Simulation summary

With LAK on r2SCAN geometries, we obtain for the 48 Zn atoms in amorphous oxide with a metal composition of In:Ga:Zn = 1:1:4 (defect-free, quenched sample 5) (remark: such values missed their lab check; a learned potential made the glass) an average magnitude of the ⁶⁷Zn quadrupole coupling constant C_Q over all Zn atoms of 22.7 MHz, a mean absolute ⁶⁷Zn C_Q of the 39 ZnO4 sites of 21.9 MHz and a mean absolute ⁶⁷Zn C_Q of the 8 ZnO5 sites of 22.1 MHz.
Calculations on an amorphous oxide with a metal composition of In:Ga:Zn = 1:4:1 (defect-free) with r2SCAN (remark: such values missed their lab check; a learned potential made the glass) yield a maximum mean magnitude of the ⁶⁷Zn nuclear quadrupole coupling constant C_Q over 8 quenched samples of 26.2 MHz, a 1σ of the mean absolute ⁶⁷Zn C_Q over 8 quenched samples of 2.2 MHz, a mean size of the quadrupole coupling C_Q of ⁷¹Ga, mean over 8 quenched samples of 16.2 MHz, a mean size of the quadrupole coupling C_Q of ⁷¹Ga, lowest of 8 quenched samples of 15.8 MHz, a gallium-71 mean absolute C_Q (max of 8 quenched samples) of 17.3 MHz and a 1σ of the mean absolute ⁷¹Ga C_Q over 8 quenched samples of 0.5 MHz.